First-principles data

r²SCAN gives As at the N position (AsN) (next to 4 Sc and 2 Y) in yttrium scandium indium nitride Y₂Sc₃InN₆ (space group P2/m) (substitution level 1/12) an a of 5.861 Å, a b-axis lattice constant of 3.359 Å, a cell parameter along the c axis of 8.203 Å, an average distance from the dopant site to its 6 nearest neighbors of 2.544 Å and a change in cell volume per atom of 5.840 %.
PET-OMat-S (machine-learned potential) gives Y₆CSe₃S₂ (space group C2/m) an average volume per atom of 21.9 Å^3/atom.
PBEsol predicts that the (010) surface of TlF (space group Pmmn) (8.9 Å film) has a surface energy per unit area of 0.18 J/m².
r²SCAN gives Y2Ni2Si (space group C2/m) an a of 6.581 Å, a b-axis lattice constant of 8.472 Å, a cell parameter along the c axis of 4.026 Å, a D_calc of 6.045 g cm⁻³, a mean NN distance of 2.597 Å and an average distance from Ni to its 10 nearest neighbors of 2.743 Å.
r2SCAN+D3(BJ)-ATM predicts that neutral antisite Rh on the Pd sublattice (RhPd) in intermetallic RhPdZnGa (space group P4mm) (relative to the pure elements, supercell of 32 atoms) has a formation energy of -0.22 eV.
r²SCAN predicts that a neutral La vacancy (VLa) in lanthanum zirconium oxide La₂ZrO₅ (space group Cmcm) (periodic cell with 32 atoms) has a calculated largest energy gap near the Fermi level of 2.390 eV and a calculated HOMO-LUMO gap of 1.297 eV.
PBEsol gives a (100) slab of intermetallic Ta₅Mo₂ (space group I4/mmm) (film thickness 6.4 Å) a density of states N(E) averaged over approximately EF ± 0.2 eV of 0.976 states/eV per atom.
r2SCAN+D3(BJ) gives O substituting for N (site 1 of 3) in Hf2Zr4CN5 (space group Pmmm) (1 in 20) an energy of substitution of -1.34 eV.
HSE06 gives ordered ZnS₀.₈Se₀.₂ (space group I4̄) a calculated energy gap of 3.07 eV.
HSE06 gives a (010) slab of ordered AlAs₀.₄Sb₀.₆ (space group Cm) (film thickness 8.4 Å) an electron affinity of 4.02 eV.
SCAN gives a neutral Mo vacancy (VMo) in a sheet of hafnium molybdenum oxide HfMo₂O₈ (relative to the pure elements, supercell of 33 atoms) (remark: doubtful: it includes the strain energy of another functional's geometry) a formation energy of 12.83 eV.
TM predicts that a (100) slab of strontium palladium antimonide SrPd₂Sb (space group Pnma) (film thickness 11.6 Å) has a WF of 4.16 eV.
MS-B86bl gives Au at the Sn position (AuSn) in calcium tin oxide Ca₂SnO₄ (space group Pbam) (substitution level 1/4) (remark: doubtful: it includes the strain energy of another functional's geometry) an energy of substitution of 5.36 eV.
optPBE-vdW predicts that Zn at the Ni position (ZnNi) (5-fold site) in strontium manganese nickel germanide Sr₂MnNi₃Ge₄ (space group C222) (substitution level 1/9) (remark: doubtful: it includes the strain energy of another functional's geometry) has an energy of substitution of 0.36 eV.
rev-vdW-DF2 gives Hf at the Zr position (HfZr) in zirconium titanium silver nitride ZrTi₂AgN (space group P4/mmm) (Hf doping level: 12.5%) a density of states N(E) averaged over approximately EF ± 0.4 eV of 0.816 states/eV per atom.
SG4 gives the (100) surface of MoIr8 (space group I4/mmm) (8.1 Å film) a WF of 4.75 eV.
HSE06 gives a (010) slab of thallium tantalum selenide TlTaSe₃ (space group Pnma) (film thickness 3.6 Å) an ionization potential of 6.48 eV.
r2SCAN+SOC predicts that the (001) surface of CsBr3 (space group Pnma) (14.3 Å film) has an ionization potential of 6.60 eV.
r2SCAN+D3(BJ) predicts that a (010) slab of intermetallic Cs₂PdBi₂ (space group Cmcm) (film thickness 22.7 Å) has an ionization potential of 2.38 eV.
HSE12s gives a (010)-oriented slab of calcium vanadium oxide Ca₂VO₄ (film thickness ~14 Å, plane indexed on the ordered lattice, Sr replacing the outermost Ca atoms) an electron affinity of 0.91 eV.
r2SCAN+SOC predicts that the (110) surface of NbW (space group Amm2) (8.3 Å film) (remark: doubtful: it includes the strain energy of another functional's geometry) has a surface energy per unit area of 3.23 J/m².
LDA gives a neutral F interstitial in Mg5Zn3O8 (space group F222) (32-atom cell) a total magnetization of the cell of 1 Bohr magnetons and a maximum site-projected spin moment of 0.703 Bohr magnetons.
PBEsol gives intermetallic Sc₃RhCo₂ (space group P4/mmm) a magnetic moment of 0.06 μB per atom.
r²SCAN gives Au5Cu (space group Cmmm) an enthalpy of formation of -0.02 eV atom⁻¹.
r²SCAN gives a neutral Ag vacancy (VAg) (5-fold site) in intermetallic Ba₂MgAg₃Sn₄ (space group P4̄m2) (periodic cell with 30 atoms) a density of states N(E) averaged over approximately EF ± 0.4 eV of 0.450 states/eV per atom.
r²SCAN predicts that a (100) slab of YNi₂B₂C (space group I4/mmm) (film thickness 7.0 Å) has a surface energy per unit area of 2.36 J/m².
PBEsol predicts that intermetallic FePt₂Ni (space group C2/m) has a magnetic moment of 1.18 μB per atom.
WC predicts that neutral antisite Tc on the Tl sublattice (TcTl) in thallium technetium chloride Tl₂TcCl₆ (space group Fm3̄m) (relative to the pure elements, supercell of 36 atoms) (remark: doubtful: it includes the strain energy of another functional's geometry) has a formation energy of 6.88 eV.
r2SCAN+SOC gives Sc substituting for Nb (3-fold site) in Nb3GaC2 (space group P63/mmc) (1 in 24) (remark: doubtful: it includes the strain energy of another functional's geometry) an energy of substitution of -0.45 eV.
PBEsol gives a nanosheet of niobium molybdenum oxide Nb₂Mo₂O₁₁ (space group R3̄m) (1 layer thick) a calculated energy gap of 2.27 eV.
HSE06 predicts that a neutral S self-interstitial (Sᵢ) in Mg₃Zn₄S₂Se₅ (space group R3m) (periodic cell with 42 atoms) has a calculated largest energy gap near the Fermi level of 2.672 eV and a calculated HOMO-LUMO gap of 2.672 eV.
MACE-MPA-0 (machine-learned potential) predicts that the neutral O interstitial (Oᵢ) in intermetallic TaPt₇ (space group C2/m) (in the tantalum-rich limit, using a cell of 32 atoms) has a formation energy of 0.90 eV.